Simulation summary

Within HSE, CsRbZrF6 [P3m1] is found to have a calculated band gap of 9.24 eV. Within rigid-ion Morse (force field), ZnSnO3 [R32] (+1.2% biaxial strain in the (0001) plane) is found to have a volume of 11.3 A^3/atom. Within GGA-PBEsol, CrN$_{3}$NbTi [P-3m1, #164] (P-3m1-type order, 33% pairs of dissimilar atoms) is found to have a spin polarisation in the vicinity of the Fermi level of 3.19 %. Within MEAM (force field), B1 CTi (+3% (111) biaxial strain, out-of-plane dimension fixed) (remark: without LO-TO splitting) is found to have a highest-frequency Γ mode without LO–TO splitting of 697 cm⁻¹.